Formula	Case	Functional	Remark	Mixing energy relative to isostructural MoWS4 and ReWS4 sheets [meV atom⁻¹]
ReMoW2S8	two-dimensional (2D) nanosheet	revPBE	doubtful: it includes the strain energy of another functional's geometry	3.936